r²SCAN with spin–orbit coupling predicts that holes in orthorhombic Cd2S3Zn in Imm2, #44 has a thermopower at 900 K for a doping level of 1e+18 cm⁻³ of 742 μV/K, a thermopower at 900 K for a doping level of 1e+19 cm⁻³ of 544 μV/K, a thermopower at 900 K for a doping level of 1e+20 cm⁻³ of 348 μV/K and a thermopower at 900 K for a doping level of 1e+21 cm⁻³ of 167 μV/K.